With PBEsol on r2SCAN geometries, we obtain for one impact of a neutral 8 eV He atom on bare W(100) (incident along the normal, on a line that passes 0.55 Å from W at the top and 1.49 Å from W 1.5 Å below the top, slab at 0 K, at the moment of the greatest force on the projectile) (remark: not checked against measurements; one trajectory, not a mean) a potential energy (relative to the slab at rest and the projectile far away) of 6.52 eV.

Calculations on one impact of a neutral 25 eV H atom on Si(100)-(2×1), with one Cl on each dimer atom (incident along the normal, on a line that passes 1.91 Å from Si 1.2 Å below the top and 0.14 Å from Si 2.5 Å below the top, slab at 0 K, at the moment of the greatest force on the projectile) with DFT-r2SCAN (remark: not checked against measurements; the pseudopotentials make the closest collision's repulsion too low; one trajectory, not a mean) yield a potential energy (relative to the slab at rest and the projectile far away) of 23.08 eV.